[HSE06 hybrid DFT] tetragonal Fe2Ge in I4/mmm, #139, (100) facet, slab thickness = 7.6 Å: electronic DOS in a window of about ±0.2 eV centered on the Fermi energy = 0.290 states/eV per atom, degree of spin polarisation around EF = -37.31 %, maximum site-projected spin moment = 3.062 μB
[HISS] monoclinic Au6Ag2Zn3 in C2/m, #12, (100) facet, slab thickness = 13.9 Å: electronic DOS in a window of about ±0.2 eV centered on the Fermi energy = 0.259 states/eV per atom